Calculated properties

According to PBEsol, the (100) surface of TaCo4Al3 (I4/mmm) (8.2 Å film) has a work function of 4.87 eV. At the r2SCAN level, ZnCd5Se3Te3 (Pm) (remark: doubtful: it includes the strain energy of another functional's geometry) shows an energy of formation of -0.63 eV per atom. At the r2SCAN level, a neutral Zr interstitial in Zr7In (Fm-3m) (32-atom cell, In-rich) shows a defect formation energy of 3.12 eV. At the AM05 level, MgRh6SiAs3 (P-6m2) shows a density of states within about 0.4 eV of the Fermi level of 0.467 states/eV per atom. According to mTASK, a 2D sheet of MoTe2 (molybdenum ditelluride) (P2_1/m) (thickness 1 layer) (remark: doubtful: the average over energy may be far from the value at the Fermi level itself, and can even change the other way) has a density of states within about 0.2 eV of the Fermi level of 0.144 states/eV per atom. At the HISS+SOC level, HfTi11N16 (Pm) (remark: doubtful: it includes the strain energy of another functional's geometry) shows an energy of mixing from Hf3N4 and Ti3N4 in the Pnma structure of 7.585 meV/atom. According to r²SCAN+SOC, the (100) surface of CaIrPtSi2 (P4/nmm) (6.1 Å film) has a surface energy of 1.58 J/m². At the r2SCAN level, W substituting for Au in Au (Fm-3m) (1 in 27) shows a substitution energy of 2.79 eV.